Simulation summary

TaNb2C3 (Immm, #71) (+1.5% (001) biaxial strain) was studied in SevenNet-0 (machine-learned potential), where its energy relative to the unstrained structure equals 7.352 meV atom⁻¹ and its ⟨σ_∥⟩ (tension positive) equals 6.819 GPa.

Within DFT-LDA, K3BrI2 (P4/mmm, #123) is found to have a volume of 33 Å³ per atom.

Ti3C2Ta (P63/mmc) was studied in r2SCAN meta-GGA, where its ρ equals 7.419 g/cm^3, its average nearest-neighbour interatomic distance equals 2.257 Å, its cell length a equals 3.028 Å, its c equals 19.65 Å and its mean bond length between the Ta site and its 6 nearest neighbours equals 3.028 Å.

Within DFT-LDA, a sheet of NbWS4 (+1% biaxial strain in its plane) is found to have an average DOS within approximately ±0.2 eV of the Fermi level of 0.435 states/eV per atom.

SnGeSi4N8 (Pm) (+0.5% biaxial strain in the (001) plane) was studied in GFN1-xTB (tight binding), where its energy relative to the unstrained structure equals 0.540 meV atom⁻¹ and its ⟨σ_∥⟩ (tension positive) equals 1.439 GPa.

Within GGA-PBEsol, In3PAsSb (P3m1, #156) (remark: without LO-TO splitting) is found to have a highest-frequency Γ mode without LO–TO splitting of 300 cm-1.

ZnO was studied in GGA-PBE, where its C13 equals 93.94 GPa, its C33 equals 200.9 GPa, its C44 equals 36.82 GPa, its polycrystalline Poisson's ratio ν (Hill average) equals 0.357, its isotropic aggregate V_P equals 5.814 km/s and its polycrystalline transverse sound velocity equals 2.744 km/s. Experimentally, it has a C13 of 105 GPa (wurtzite), a C33 of 211 GPa, a C44 of 42.47 GPa, a Poisson's ratio of 0.34, a longitudinal speed of sound of 6.4 km/s (zincite) and a transverse speed of sound of 2.84 km/s (293 K).

Within GGA-PBE, GeTi3O8 (P-4m2) is found to have a volume of 12 Å³ per atom.